Calculated properties

According to r2SCAN, K2CoPt2S4 [C2/m, No. 12] has an energy above hull (E_hull) of 38 meV atom⁻¹, a cohesive energy per atom of 4.11 eV/atom, a theoretical density of 5.20 g/cm^3 and a spin-orbit-corrected formation energy per atom of -0.808 eV/atom.